Computed values

An atomically thin sheet of SnSSe in C2/m (3 layers) was studied in HSE06@PBE, where its ionization energy equals 6.63 eV. Within rev-vdW-DF2, NiAs-type NiTe (under +0.5% of biaxial strain in the (0001) plane) is found to have a density of states within about 0.4 eV of the Fermi level of 0.616 states/eV per atom. Within r2SCAN+rVV10, the (100) surface of VTaO4 in I-4m2 (3.9 Å film) is found to have a magnetic moment of 0.33 μB per atom. The S_Cl defect in Ca2AsCl in P3m1 (1 in 9) was studied in GGA-PBEsol, where its substitution energy equals 1.53 eV. Sb substituting for Si (site 3 of 3) in SiO2 in C2 (1 in 8) was studied in GGA-PBE, where its net spin moment of the cell equals 1 μB and its largest spin moment on one atom equals 0.194 μB. Within r2SCAN+rVV10, TiGeSi2N4O2 in P1 (remark: doubtful: it includes the strain energy of another functional's geometry) is found to have a formation energy of -1.61 eV per atom. Mg2Hg2S3Se in R3m was studied in r²SCAN, where its volume equals 25.2 Å³ per atom. SnPbSi3Ge5 in Cm was studied in WC (remark: doubtful: it includes the strain energy of another functional's geometry), where its formation energy equals 0.12 eV per atom. The (110) face of AgInTe2 in I-42d (4.5 Å film) was studied in GGA-PBE, where its electron affinity equals 3.76 eV. Within PET-MAD-S 1.6 (machine-learned potential), the (11-20) face of Mg2ZnS3 in P-3m1 (9.1 Å film) is found to have a surface energy of 0.94 J/m². Within r2SCAN+D3(BJ), CdCl2 in R-3m (remark: doubtful) is found to have a hole mass (harmonic mean over directions) of 1.310 m_e. Bi2Sb2S3TeSe2 in Pm was studied in PBE+D3(BJ), where its formation energy equals -0.30 eV per atom. The Ta_W defect in WPt2 in Immm (1 in 9) was studied in GGA-PBE (remark: doubtful: it includes the strain energy of another functional's geometry), where its substitution energy equals -1.34 eV. Within r2SCAN+D4+SOC, matlockite-type SrFI is found to have a calculated smallest direct gap of 4.592 eV. The (100) face of t-HfO2 (5.4 Å film) was studied in revPBE, where its electron affinity equals 2.01 eV. In experiments on HfO2 (phase not stated), the electron affinity is 2.5 eV. Within GGA-PBE, SrGa2H2 in P-3m1 is found to have a density of states within about 0.4 eV of the Fermi level of 0.060 states/eV per atom. The (111) face of β1-Ni3Si (10.0 Å film) was studied in RPBE (remark: doubtful: it includes the strain energy of another functional's geometry), where its surface energy equals 1.63 J/m². Within r²SCAN, MgZnTe2 in P3m1 is found to have a calculated smallest direct gap of 1.828 eV. Within MS2, the (11-20) face of NbP in P-6m2 (6.6 Å film) is found to have a work function of 4.07 eV. The I_Te defect (site 3 of 4) in WV3S4Te4 in P3m1 (25% I) was studied in rVV10, where its lattice constant a equals 3.401 Å, its lattice constant c equals 26.38 Å, its mean distance from the doped site to its 3 nearest neighbours equals 2.704 Å and its change in volume per atom equals 0.683 %. The N_O defect (next to 2 Zr) in HfZrO4 in P-4m2 (1 in 16) was studied in LAK (remark: doubtful: it includes the strain energy of another functional's geometry), where its substitution energy equals 5.75 eV. The (001) face of hydrophilite (CaCl2) (10.3 Å film) was studied in optB88-vdW, where its surface energy equals 0.58 J/m². Within GGA-PBE, a (001) slab of TiSi2 (about 8 Å thick, with Zr for the outermost Ti) is found to have a density of states within about 0.2 eV of the Fermi level of 0.537 states/eV per atom. An atomically thin sheet of InSbSTe2 in R3m (2 layers) was studied in revPBE+D3, where its calculated band gap equals 0.00 eV. Within GGA-PBEsol, the (100) surface of NbWGe2Si2 in C2/m (12.2 Å film) is found to have a surface energy of 1.96 J/m². Within rev-vdW-DF2, the Sn_Ge[0] defect in SnGeO2 in P4/nmm (32-atom cell, from the pure elements) is found to have a formation energy of -0.44 eV. The P_Se defect in a sheet of Ti4S4TeSe3 (1 in 9) was studied in LDA (remark: doubtful: it includes the strain energy of another functional's geometry), where its substitution energy equals 1.52 eV. The (110) face of CrFeRh2 in Pmmm (4.2 Å film) was studied in GGA-PBEsol (remark: doubtful), where its work function equals 4.97 eV. Within LDA, CrTaTe4 in Pmn21 is found to have a density of states within about 0.4 eV of the Fermi level of 0.462 states/eV per atom, a spin polarisation near the Fermi level of -19.74 % and a largest spin moment on one atom of 2.885 μB. zinc-blende GaAs in F-43m was studied in GFN1-xTB (tight binding), where its bulk modulus equals 56 GPa. As measured, it has a bulk modulus of 75.5 GPa. A neutral Mg vacancy (site 2 of 2) in Mg3Zn2O5 in R-3m (40-atom cell) was studied in HSE03, where its calculated widest gap near the Fermi level equals 3.712 eV, its calculated gap between filled and empty levels equals 0.000 eV, its net spin moment of the cell equals 2 μB and its largest spin moment on one atom equals 0.309 μB. Within PBE+D2, the (100) face of CaFeCoP2 in I-4m2 (7.6 Å film) (remark: doubtful: it includes the strain energy of another functional's geometry) is found to have a surface energy of 1.97 J/m².